First-principles data

1. SiH2(NMe2)2 adsorbed on bare NiSi(010), in the setting Pnma, whose b is the shortest axis, coverage 0.89 per nm², intact: rev-vdW-DF2 (remark: not checked against measurements; may include a relaxation of the slab itself; the thin slab distorts; the surface is metastable, as it has a lower form) adsorption energy, defined as E(adsorbate/surface) − E(surface) − E(free adsorbate) -2.11 eV
2. H-covered Si(110), reaction Si3H8(g) + H* → Si2H5* + SiH4(g) (exchange with a surface group; the molecule's Si atom gives one of its own H atoms to the leaving group, and takes the surface's) at a surface Si atom, 1.25 nm² cell: transition-state theory on rev-vdW-DF2//r²SCAN+rVV10 (remark: not checked against measurements) log10(k/s⁻¹) from the adsorbed state at 800 °C 4.7
3. SiOCH model surface of methylated a-SiO₂ (2.8 Si-CH₃/nm², 1.4 OH/nm²), reaction O-H* + Ru(dmbd)(CO)3 → O-Ru(CO)3(dmbd·H)* (Ru(dmbd)(CO)3 = tricarbonyl(2,3-dimethylbutadiene)ruthenium) at a full inhibitor layer of bis(dimethylamino)dimethylsilane (bound by SiMe2(NMe2)2 + H* → SiC4H12N* + C2H7N; 0.7 per nm²), 1.45 nm² cell, gas at 10 Pa: transition-state theory on r²SCAN+rVV10 (remark: not checked against measurements; one patch of a glass that a learned potential made; the product can fall back, so it assumes a further step that takes 1 s; the slab may have a lower form; with estimated vibrations) log10(r_net / s⁻¹) per site at 150 °C, competing reactions neglected -38.6, log10(r_net / s⁻¹) per site at 250 °C, competing reactions neglected -34.2, log10(r_net / s⁻¹) per site at 350 °C, competing reactions neglected -31.1
4. Br(ads) on HfSi(210) (Si termination, cell axes b < c < a): r²SCAN+rVV10//rev-vdW-DF2 (remark: the same calculation in rev-vdW-DF2 missed its lab check) energy of adsorption (negative = exothermic) -3.60 eV, energy of formation from HBr(g) and H₂(g) -1.91 eV
5. amorphous indium gallium oxide with an atomic In:Ga ratio of 1:1, O atom (bonded to 2 In and 2 Ga; 3.01 Å from the defect) at an O vacancy holding one H (charge +1; as H on metal; the missing O was bonded to 4 In; nearest metals In at 2.2 Å, In at 2.3 Å, In at 2.4 Å, In at 2.5 Å and In at 3.7 Å): HSE06 on r²SCAN geometries (remark: such values missed their lab check; a learned potential made the glass) ¹⁷O quadrupolar coupling constant C_Q 2.65 MHz
6. reaction Ru(C2H5)Cp(CO)2* → Ru(CH3CH)Cp(CO)2* + H* on Ru(10-15): optB88-vdW//rev-vdW-DF2 (remark: this method puts whole depositions too far uphill) ΔE_rxn (species adsorbed separately) -0.47 eV
7. bare Au(111), ordered monolayer of the thiol C4H10S (R-SH → RS* + ½ H2, R = butyl), 4.58 molecules per nm², 1 per cell: rev-vdW-DF2 (remark: not checked against measurements; without the metal adatoms that real thiolates bind; without the herringbone reconstruction) grafting energy per molecule from the vapour onto the ungrafted surface (favourable when negative) -0.84 eV, grafting energy per unit area from the vapour onto the ungrafted surface (negative = favourable) -3.8 eV/nm²
8. one Ni adatom on pristine θ-TaN(0001) with Ta termination: r²SCAN+rVV10 (remark: this method missed its lab check on metal adatoms; the program warned about an electronic state; the slab's magnetism may be an artefact) adatom adsorption energy, E_ads = E(slab+atom) − E(slab) − E(atom) -4.964 eV
9. orthorhombic titanium disilicide (TiSi₂) (Fddd, orthorhombic), bound H–vacancy pair, with the vacancy on the Ti site,, H next to 2 Si and 1 Ti, including the vacancy's formation, H taken from H2 gas, removed Ti referred to the pure element: PBEsol on rescaled r²SCAN geometries (remark: not checked against measurements) dissolution energy neglecting zero-point vibrations 4.26 eV, energy of dissolution (r2SCAN ZPVE included) 4.30 eV
10. the aqueous cleavage of the Si-N bond of Si(OH)3-NH2 (a cluster model of silicon nitride) by acid hydrolysis with H3O⁺, 1 further explicit water, etchant at 1 mol/L, associative path: LC-ωPBE-D3(BJ)/SMD//B3LYP-D4 (remark: this method missed its lab check; with so few waters the separated reactants lie too high, so the etchant seems too reactive; ωB97M-V's Si-N barriers are far below those from measured etch rates) effective activation Gibbs energy at 25 °C (maximum rise above the lowest preceding minimum, reactants included) 41.0 kJ/mol, common logarithm of the transition-state theory (TST) rate per bond per second in 1 molar etchant at 25 °C 5.6
11. Al-terminated NiAl(100) surface with one Al atom at 2.9 Å depth replaced by Si: r²SCAN+rVV10 on rescaled rev-vdW-DF2 geometries (remark: the same calculation in rev-vdW-DF2 missed its lab check on pure metals; the clean slab may be magnetic) formation energy of substitutional Si on the Al site (referenced to the elemental solids) 0.52 eV
12. dissociative electron ionisation of isolated InF₃(CO) (products: InF₃, CO⁺, 2 e⁻): r²SCAN-D4//ωB97X-D3(BJ) (remark: not checked against measurements) thermodynamic threshold energy at 0 K 14.34 eV
13. wet-chemical step in which aqueous OH⁻ breaks the Si-Br bond on post-halogen-etch silicon (modeled as the cluster SiH₂(SiH₃)-Br), 3 further explicit waters, etchant at 1 mol/L, direct path with no adduct: ωB97M-V/C-PCM//B3LYP-D4 (remark: this method missed its lab check; rough, as its top isn't a saddle) effective activation Gibbs energy at 25 °C (maximum rise above the lowest preceding minimum, reactants included) 35.9 kJ/mol, common logarithm of the transition-state theory (TST) rate per bond per second in 1 molar etchant at 25 °C 6.5
14. bare TiN(100) versus amorphous Al₂O₃ with 7.2 OH per nm², initial uptake of MoOCl4 after the inhibitor pyridine (100 Pa; a full layer wherever it stays), precursor at 10 Pa: transition-state theory on optB88-vdW//r²SCAN+rVV10 (no better than guessing on published processes) (remark: r2SCAN+rVV10 missed its lab check on sticking probabilities; first steps on ideal surfaces, not a film's selectivity; one patch of a glass that a learned potential made; the slab has a lower form; this approach missed its lab check on selectivity; uptake on TiN(100) may be too high) log10(rate on TiN(100) / rate on Al₂O₃) at 250 °C 0.0, log10(rate on TiN(100) / rate on Al₂O₃) at 400 °C 0.0
15. amorphous Al2O3 with 7.2 OH per nm², tricarbonyl(1,3-cyclohexadiene)ruthenium adsorbed, 1.11 nm² cell: transition-state theory on ωB97M-V//r²SCAN+rVV10 (remark: not checked against measurements; one patch of a glass that a learned potential made; the slab has a lower form) activation energy for molecular desorption from the Arrhenius equation at 250 °C 0.85 eV, base-10 logarithm of the rate constant for desorption of the intact molecule in s⁻¹ at 150 °C 8.2, base-10 logarithm of the rate constant for desorption of the intact molecule in s⁻¹ at 250 °C 10.1, base-10 logarithm of the rate constant for desorption of the intact molecule in s⁻¹ at 350 °C 11.4, base-10 logarithm of the rate constant for desorption of the intact molecule in s⁻¹ at 450 °C 12.4
16. In-Ga-Zn oxide (amorphous, 2:1:1 metal atomic ratio), O atom (bonded to 1 In and 2 Ga; to 2 In and 2 Ga without the defect; 2.95 Å from the defect) at interstitial H (charge -1; as a hydroxyl; nearest metals In at 2.5 Å, Zn at 2.6 Å, Ga at 2.6 Å, In at 2.6 Å and In at 3.0 Å): LAK on r²SCAN geometries (remark: such values missed their lab check; a learned potential made the glass; it may ionize in a larger cell; metals trap two of the electrons, and in HSE06 such forms are almost never as stable as charge +1; includes a lasting rearrangement of the glass) ¹⁷O quadrupolar coupling constant C_Q 2.85 MHz